First-principles data

We ran optB88-vdW//rev-vdW-DF2 on the dissociation of SiBrI₂* into SiI₂* and Br* on Si-terminated hexagonal MoSi₂(101̄1) (remark: the same calculation in rev-vdW-DF2 missed its lab check; the surface itself rearranges) and found that its activation barrier from the adsorbed reactant is 0.30 eV.

When an isolated neutral N–Cl atom pair (lowest unrestricted SCF solution located) is calculated with scalar-relativistic r2SCAN, the net number of unpaired spins (0.1 Å apart) is 2, the net number of unpaired spins (0.125 Å apart) is 2, the net number of unpaired spins (0.15 Å apart) is 0.00, the net number of unpaired spins (0.2 Å apart) is 0.00, the net number of unpaired spins (0.25 Å apart) is 0.00 and the net number of unpaired spins (0.3 Å apart) is 0.00.

We ran HSE06 on r2SCAN geometries on an In atom (bonded to 5 O at 2.09 to 2.19 Å) in amorphous InGaZnO₄ generated with a cooling rate of 270 K/ps (non-defective cell, melt-quench realization 5) (remark: such values missed their lab check, which had only other elements; a learned potential made the glass; the sign means little, as η is near 1) and found that its quadrupole coupling C_Q of ¹¹⁵In is -201 MHz.

We ran DD-RSH-CAM on Er on Si's site in beta-Si3N4 (space group P63/m) (remark: this charge state isn't settled) and found that its distance from the Er atom to its nearest neighbour, N (charge -1) is 2.10 Å and its displacement of the Er atom from the lattice site (charge -1) is 0.17 Å.

When the reaction Al(N(CH3)2)2(Cp)* → Al(N(CH3)2)2* + (Cp)* on Al-terminated θ-CuAl2(001) is calculated with RPBE//rev-vdW-DF2, the activation barrier from the adsorbed reactant is 0.77 eV and the energy of the transition state relative to the gas-phase reactant is -0.22 eV.

We ran LAK on r2SCAN geometries on an In atom (bonded to 5 O at 2.14 to 2.18 Å) in amorphous InGaO_x (In/Ga = 3/1) (non-defective cell, melt-quench realization 1) (remark: such values missed their lab check, which had only other elements; a learned potential made the glass) and found that its quadrupole coupling C_Q of ¹¹⁵In is 224 MHz.

We ran HSE06 on r2SCAN geometries on an O atom (bonded to 3 In and 1 Zn; 3.86 Å from the defect) at interstitial H (charge +1; as a hydroxyl; nearest metals Ga at 2.5 Å, Zn at 2.6 Å, In at 2.8 Å, In at 2.8 Å and In at 3.0 Å) in amorphous InGaZnO_x (In/Ga/Zn molar ratio 2/2/1) (remark: such values missed their lab check; a learned potential made the glass) and found that its quadrupole coupling C_Q of ¹⁷O is -2.77 MHz.

When rutile TiO₂ with 1 Ba_Ti and 2 H_i per 16-f.u. cell (lowest-energy configuration found, zero stress, space group P1) is calculated with r2SCAN+rVV10 (remark: not checked against measurements; the rutile cell is partly reconstructed; the rutile cell can't hold a distortion that may lower it), the share of O in the valence band edge is 0.94, the share of Ti in the conduction band edge is 0.94 and the share of O in the conduction band edge is 0.06.

We ran transition-state theory on optB88-vdW//r2SCAN+rVV10 on the reaction [C4H9S]* + WF6 → F* + [C4H9S]WF5 at a full inhibitor layer of butanethiol (bound by BuSH → C4H9S* + ½ H2; 5.6 per nm²) on bare TiN(100) (1.78 nm² cell, gas at 10 Pa) (remark: not checked against measurements; from a constrained structure, not a true saddle; the constraint may raise the top; the reference layer relaxed to a lower form; the top may be a constrained point on the way into the layer; with estimated vibrations) and found that its log10 of the reaction probability per collision (400 °C) is -14.8.

When CCHCHCHCHC(ads) → CCHCHCCHC(ads) + H(ads) on the Ru(101̄1) surface is calculated with optB88-vdW//rev-vdW-DF2 (remark: not checked against measurements), the reaction energy (each species adsorbed separately) is -0.44 eV.

We ran HSE06 on P21/c Hf₀.₅Zr₀.₅O₂ with 3.12% of the cations replaced by Ti (zero pressure, one Zr₁₆Hf₁₅TiO₆₄ SQS) (remark: not checked against measurements) and found that its mean optical permittivity is 4.44.

We ran r2SCAN molecular dynamics on the recoil ejection of O from the surface of bare α-Al2O3(0001) (kick 25° from the outward normal at a random open azimuth to the O atom, which has 3 O-Al bonds to the surface and lies 0.14 Å below the highest atom, 1.37 nm² cell at 0 K, one trajectory after a recoil of 14.09 eV) and found that its kinetic energy of the O along the normal (at 4.92 fs) is 10.44 eV, its kinetic energy of the O along the normal (at 9.47 fs) is 8.63 eV, its kinetic energy of the O along the normal (at 14.58 fs) is 6.39 eV, its kinetic energy of the O along the normal (at 20.47 fs) is 4.76 eV, its kinetic energy of the O along the normal (at 28.18 fs) is 3.68 eV and its kinetic energy of the O along the normal (at 35.47 fs) is 2.80 eV.

When a free-standing (011) film of 8 cation layers cut from polar orthorhombic (Pca21) HfO2 (polar axis c, with 1 × (O replaced by NH) on each face per 37 Å² cell) is calculated with r2SCAN+rVV10 (remark: not checked against measurements; it may have no barrier to the lower form; only metastable), the change from the bulk in the spacing between cation layers 7 and 8 (counted from the polarization's positive face) is -13.6 %.

We ran PBEsol on rutile TiO2 with 2 Sc for Ti and 2 Ta for Ti in 8 formula units (lowest arrangement found, stress-free, space group Ima2) (remark: not checked against measurements) and found that its lowest zone-center optical phonon (24-atom cell, no LO-TO splitting) is 36 cm-1 and its highest zone-center optical phonon (24-atom cell, no LO-TO splitting) is 833 cm-1.

We ran ωB97X-D3(BJ) on gaseous Hf(MeCp)Me(OMe) (name: methoxo(methyl)(methylcyclopentadienyl)hafnium) and found that its Hirshfeld spin population on the methyl ligand is 0.02 and its Hirshfeld spin population on the methoxo ligand is 0.01.

When the isolated neutral Br–Br diatomic system (lowest electronic state found, relative to the separated-atom limit) is calculated with scalar-relativistic ωB97M-V (remark: not checked against measurements), the interaction energy (1.3 Å apart) is 43.84 eV, the interaction energy (1.4 Å apart) is 27.76 eV, the interaction energy (1.5 Å apart) is 16.96 eV, the interaction energy (1.6 Å apart) is 9.778 eV, the interaction energy (1.8 Å apart) is 1.982 eV and the interaction energy (2 Å apart) is -1.116 eV.